Ga7N2P2As3 (#160), +1.5% (0001) biaxial strain, out-of-plane dimension fixed
functional: r2SCAN
lowest optical phonon at the zone centre (negative if imaginary): 39.26 cm⁻¹

TlZnRhI6 (#149), fixed TlCdRhI6 cell
functional: revPBE0
computed band gap: 2.9 eV